Task: estimate the RPBE result for W segregated at the Σ7 (21-30)[0001] symmetric tilt grain boundary in hcp Ru (one solute atom per 0.61 nm²) (remark: the same calculation in r2SCAN missed its lab check).
Answer: E_seg,min (from a bulk Ru substitutional site, negative if bound) -0.30 eV